Ba2Au6Ga [No. 164]; DFT-r2SCAN; interband ε2 (0.5 eV) 47; interband ε2 (0.75 eV) 39; interband ε2 (1 eV) 30; interband ε2 (1.25 eV) 26; interband ε2 (1.5 eV) 20; interband ε2 (2 eV) 18
Li4CeSm3S8 [No. 166]; r²SCAN shifted to the HSE06 gap (remark: 4f levels left out); calculated onset above band gap 0.45 eV; onset of direct absorption at 10 per μm 5.16 eV; direct absorption at 589 nm 0.00 per μm; efficiency of an ideal solar cell 0.5 μm thick by direct absorption 6.1 %
CaRhSb [Pnma]; DFT-r2SCAN; reflectance (450 nm) 36 %; reflectance (550 nm) 32 %; reflectance (633 nm) 40 %; reflectance (650 nm) 43 %
Ca3Pd4Al4 [No. 71]; DFT-r2SCAN; absorption of a small sphere in water (400 to 700 nm) 26 μm²/μm³; absorption of a small sphere in water (700 to 1350 nm) 5.2 μm²/μm³
Au3Zn4 [No. 166]; DFT-r2SCAN; states at the Fermi level per eV per atom of its element (Au 5d) 0.062; states at the Fermi level per eV per atom of its element (Zn 3d) 0.005
Sc3Pt2Sn3 [No. 189]; DFT-r2SCAN; states at the Fermi level per eV per atom of its element (Sc 3d) 0.54; states at the Fermi level per eV per atom of its element (Pt 5d) 0.18; states at the Fermi level per eV per atom of its element (Sn 5s) 0.052; states at the Fermi level per eV per atom of its element (Sn 5p) 0.29
MgCd2ZnSe4 [I-4]; DFT-HSE06; calculated least direct gap 2.23 eV; calculated band gap with spin-orbit coupling 2.10 eV; calculated least direct gap with spin-orbit coupling 2.10 eV
Sr2CoPdIn4 [No. 38]; DFT-r2SCAN; electrons per atom (filled shells, In 5p) 2.4; band centre from the Fermi level (filled shells, In 5p) -2.41 eV